First-principles data

G0W0 with spin-orbit coupling run on BeWN2 (space group No. 160) finished: calculated energy band gap = 1.6 eV
r2SCAN meta-GGA run on RbAsP2O7 (space group No. 5) finished: mass per unit volume = 3.20 g/cm^3, formation energy ΔEcp relative to the most competing phases = 41 meV/atom, crystal binding energy relative to isolated atoms = 4.84 eV per atom
r2SCAN's bands fitted to HSE06's (with spin-orbit coupling) run on CuBeGaSe3 (space group No. 8) finished: energy gap Eg of the band structure used, at the HSE06+SOC level = 1.77 eV
Boltzmann equation in r2SCAN, with Al's mass set to 69.7 run on MgAlSiP3 (space group No. 21), temperature: 300, mass of: Al, mass: 69.7 finished: relative coherence contribution to the lattice thermal conductivity at 300 K (BTE, r2SCAN, one element's mass changed) = 0.57 %, relative weight of four-phonon processes in the scattering of heat-conducting phonons at 300 K after changing the mass of one atomic species (r2SCAN Boltzmann transport) = 5.7 %, Λ50 at 300 K (phonon BTE, r2SCAN, mass of one element changed) = 252.8 nm, κph,a (300 K, r2SCAN BTE, modified mass for one atomic species) = 20.50 W/m·K, κL along b at 300 K (r2SCAN, phonon BTE, modified mass for one element) = 28.59 W/m·K, c-axis lattice thermal conductivity at 300 K from the Boltzmann transport equation in r2SCAN with the atomic mass of one element altered = 25.68 W/m·K
phonons alone in r2SCAN, at 300 K run on Nb3SiC3 (space group No. 194) finished: electron λ_mfp (300 K, r2SCAN) = 3.2 nm
r2SCAN meta-GGA run on CsSiAsTe (space group No. 215) finished: formation energy = -0.5 eV per atom
r2SCAN meta-GGA run on HfZn2In (space group P4/mmm) finished: formation energy = -0.3 eV per atom
r2SCAN meta-GGA run on LuIr3Si7 (space group No. 167) finished: formation energy = -0.7 eV per atom